Simulation summary

According to r²SCAN, a Ga atom (bonded to 4 O; to 5 O without the defect; 3.59 Å from the defect) at an O vacancy holding one H (charge +1; as H on metal; the missing O was bonded to 3 In and 1 Zn; nearest metals Zn at 2.1 Å, In at 2.1 Å, In at 2.6 Å, In at 2.8 Å and Ga at 3.0 Å) in amorphous InGaZnO4 (remark: such values missed their lab check; a learned potential made the glass; the structure isn't a minimum in HSE06) has a ⁷¹Ga QCC (C_Q) of -30.3 MHz and a quadrupole asymmetry parameter η of 0.57.
According to rev-vdW-DF2, the decomposition TiHBr₃* → TiBr₃* + H* over Al-terminated γ-TiAl(110) (remark: this method puts whole depositions too far uphill) has a surface reaction energy ΔE, each adsorbate in its own cell of -0.05 eV.